Computed values

formula, system, theory, remark, result
an extra Sb atom in amorphous Ti42C17N41, "relaxed from the largest voids, mean over sites", RPBE on r2SCAN geometries, "the same calculation in r2SCAN missed its lab check; a learned potential made the glass; an estimate, as the glass settled further at some sites; some hops end in hardly any well; single hops understate the barrier to diffusion", saddle-point solution energy of the lowest-barrier hop vs. bulk Sb 3.51 eV
Sb interstitial in a-Ti37Al27C36, "relaxed from the largest voids, mean over sites", r2SCAN, "this method missed its lab check; a learned potential made the glass; other atoms move most in some hops; an estimate, as the glass settled further at some sites; single hops understate the barrier to diffusion", saddle-point solution energy of the lowest-barrier hop vs. bulk Sb 2.93 eV
Mg interstitial in a-Ru70Ta30, "relaxed from the largest voids, mean over sites", RPBE on r2SCAN geometries, not checked against measurements; a learned potential made the glass; other atoms move most in some hops; some hops don't start from their lowest state, saddle-point solution energy of the lowest-barrier hop vs. bulk Mg 2.32 eV
V interstitial in a-TaC, "relaxed from the largest voids, mean over sites", RPBE on r2SCAN geometries, "the same calculation in r2SCAN missed its lab check; a learned potential made the glass; an estimate, as the glass settled further at some sites; the glass settled further at some sites; single hops understate the barrier to diffusion", saddle-point solution energy of the lowest-barrier hop vs. bulk V 0.51 eV
Zr interstitial in a-TaC, "relaxed from the largest voids, mean over sites", r2SCAN, "this method missed its lab check; a learned potential made the glass; an estimate, as the glass settled further at some sites; the glass settled further at some sites; single hops understate the barrier to diffusion", saddle-point solution energy of the lowest-barrier hop vs. bulk Zr 0.82 eV
Mg interstitial in a-TiB2, "relaxed from the largest voids, mean over sites", PBEsol on r2SCAN geometries, "the same calculation in r2SCAN missed its lab check; a learned potential made the glass; the glass settled further at some sites; other atoms move most in some hops; an estimate, as the glass settled further at some sites; single hops understate the barrier to diffusion", saddle-point solution energy of the lowest-barrier hop vs. bulk Mg 4.34 eV
Ga interstitial in a-Ru72B28, "relaxed from the largest voids, mean over sites", PBEsol on r2SCAN geometries, not checked against measurements; a learned potential made the glass; other atoms move most in some hops, saddle-point solution energy of the lowest-barrier hop vs. bulk Ga 1.79 eV
an extra Rh atom in amorphous Ti37Al27C36, "relaxed from the largest voids, mean over sites", RPBE on r2SCAN geometries, the same calculation in r2SCAN missed its lab check; a learned potential made the glass; other atoms move most in some hops; some hops don't start from their lowest state; single hops understate the barrier to diffusion, saddle-point solution energy of the lowest-barrier hop vs. bulk Rh -0.55 eV
In interstitial in a-Ru46W28N26, "relaxed from the largest voids, mean over sites", PBEsol on r2SCAN geometries, "the same calculation in r2SCAN missed its lab check; a learned potential made the glass; other atoms move most in some hops; an estimate, as the glass settled further at some sites; single hops understate the barrier to diffusion", saddle-point solution energy of the lowest-barrier hop vs. bulk In 3.02 eV
an extra Bi atom in amorphous W36Si14N50, "relaxed from the largest voids, mean over sites", PBEsol on r2SCAN geometries, "the same calculation in r2SCAN missed its lab check; a learned potential made the glass; an estimate, as the glass settled further at some sites; a lower path may be missing; the glass settled further at some sites; single hops understate the barrier to diffusion", saddle-point solution energy of the lowest-barrier hop vs. bulk Bi 3.31 eV
an extra In atom in amorphous Cu50Zr50, "relaxed from the largest voids, mean over sites", PBEsol on r2SCAN geometries, not checked against measurements; a learned potential made the glass; some hops don't start from their lowest state; some hops end in hardly any well, saddle-point solution energy of the lowest-barrier hop vs. bulk In 0.94 eV
an extra Re atom in amorphous Ni50Zr50, "relaxed from the largest voids, mean over sites", r2SCAN, not checked against measurements; a learned potential made the glass; some hops end in hardly any well; other atoms move most in some hops, saddle-point solution energy of the lowest-barrier hop vs. bulk Re 1.48 eV
Bi interstitial in a-TaN, "relaxed from the largest voids, mean over sites", r2SCAN, "this method missed its lab check; a learned potential made the glass; other atoms move most in some hops; an estimate, as the glass settled further at some sites; single hops understate the barrier to diffusion", saddle-point solution energy of the lowest-barrier hop vs. bulk Bi 5.63 eV
an extra Ga atom in amorphous TiN, "relaxed from the largest voids, mean over sites", r2SCAN, "this method missed its lab check; a learned potential made the glass; a lower path may be missing; other atoms move most in some hops; an estimate, as the glass settled further at some sites; the glass settled further at some sites; single hops understate the barrier to diffusion", saddle-point solution energy of the lowest-barrier hop vs. bulk Ga 3.14 eV
Re interstitial in a-Cu50Ta50, "relaxed from the largest voids, mean over sites", r2SCAN, not checked against measurements; a learned potential made the glass; other atoms move most in some hops, saddle-point solution energy of the lowest-barrier hop vs. bulk Re 2.02 eV
Ta interstitial in a-Pd80Si20, "relaxed from the largest voids, mean over sites", r2SCAN, not checked against measurements; a learned potential made the glass; other atoms move most in some hops, saddle-point solution energy of the lowest-barrier hop vs. bulk Ta 0.70 eV